- 8-formula-unit perovskite BaZrO3 cell containing 2 Nb in place of Zr and 1 vacant Ba site, stress-free R-3m structure, most stable ordering found, pseudocubic frame with a ≤ b ≤ c: PBEsol on r2SCAN+rVV10 geometries (remark: not checked against measurements) avg. Nb Born effective charge (BEC, aa component) 7.53 e, bb component of the Born effective charge tensor averaged over Nb sites 7.53 e, mean cc component of the Born effective charge tensor of Nb 7.53 e, avg. O Born effective charge (BEC, aa component) -3.03 e, bb component of the Born effective charge tensor averaged over O sites -3.03 e, mean cc component of the Born effective charge tensor of O -3.03 e